First-principles data

formula	space group	method	result
hexagonal LuZnSn	P6$_3$mc, No. 186	r2SCAN	enthalpy of formation -0.5 eV atom⁻¹
anti-Ruddlesden–Popper Ca4As2O	I4/mmm	r2SCAN+rVV10	magnetic moment per atom 0.0 Bohr magnetons per atom
tetragonal MgZn$_4$Se$_5$	I$\bar{4}$, No. 82	HSE06	calculated band gap E$_g$ 2.6 eV
tetragonal Cu$_6$TaNbSe$_8$	P$\bar{4}$m2, No. 115	r2SCAN	compression modulus 38 GPa
hexagonal LaNi$_5$In	P6$_3$/mmc, No. 194	Meep, on r2SCAN	photomask dense-line image contrast 93.0 %; mask ΔBF between two pitches 12.3 nm
(01$\bar{1}$2) rhombohedral Li$_2$Pr$_2$Cu$_{15}$ surface	R$\bar{3}$m, No. 166	r2SCAN	γ$_{surf}$ 1.3 J/m2
orthorhombic TiW$_2$Si$_6$	C222, No. 21	r2SCAN	enthalpy of formation -0.4 eV atom⁻¹
tetragonal Nb$_2$Si	I4/mcm, No. 140	r2SCAN, from the optical spectrum	plasma frequency of the conduction electrons 3.41 eV
hexagonal Sc$_4$InN$_3$	P6$_3$/mmc, No. 194	HSE06	calculated band gap E$_g$ 0.0 eV
(1 2 0) orthorhombic Sc$_2$Si$_3$ surface	Fdd2, No. 43	r2SCAN	γ$_{surf}$ 1.1 J/m2
tetragonal Sc$_2$RuCd	P4/mmm, No. 123	r2SCAN	magnetic moment per atom 0.0 Bohr magnetons per atom
orthorhombic Cd$_2$ZnSe$_3$	Imm2, No. 44	r2SCAN+rVV10	volume per atom 26 Å^3/atom